Simulation summary

Formula; Space group; Case; Theory; Remark; E_surf [J/m^2]
(010)-oriented Cu2HgGeSSe3 surface; Cm; thickness t = 16.1 Å; DFT (PBEsol); -; 0.51
Zr3AlN (zirconium aluminum nitride); Cmcm; (110) surface, thickness t = 12.8 Å; r2SCAN meta-GGA; -; 2.16
Ra2TlTaO6 (radium thallium tantalum oxide); Fm-3m; (110) surface, thickness t = 9.0 Å; HSE06 hybrid DFT; -; 1.05
Sc2ZrPd3 intermetallic; P4/mmm; (110) surface, thickness t = 4.6 Å; HSE06 hybrid DFT; doubtful: it includes the strain energy of another functional's geometry; 1.22
LaAuGaAl2 intermetallic; Imm2; (100) surface, thickness t = 8.6 Å; DFT (PBEsol); -; 1.29
HfAu5 intermetallic; C2/m; (100) surface, thickness t = 17.6 Å; MACE-MPA-0 (machine-learned potential); -; 0.91
UTcC2 (uranium technetium carbide); Pnma; (001) surface, thickness t = 16.4 Å; HSE06 hybrid DFT; doubtful: it includes the strain energy of another functional's geometry; 2.87
HfTaC2 (hafnium tantalum carbide); P4/nmm; (100) surface, thickness t = 4.8 Å; DFT-LDA; doubtful: it includes the strain energy of another functional's geometry; 4.13
(11-20)-oriented Ti4AlSiC2 surface; P-6m2; thickness t = 4.5 Å; PET-OMat-S (machine-learned potential); -; 2.29
YPdAuIn intermetallic; F-43m; (110) surface, thickness t = 7.2 Å; r2SCAN meta-GGA; -; 1.01
Zr2ZnN (zirconium zinc nitride); R-3m; (11-20) surface, thickness t = 9.8 Å; vdW-DF-cx; doubtful: it includes the strain energy of another functional's geometry; 2.30
MgLaSn intermetallic; P4/nmm; (100) surface, thickness t = 4.6 Å; r2SCAN+SOC; -; 0.93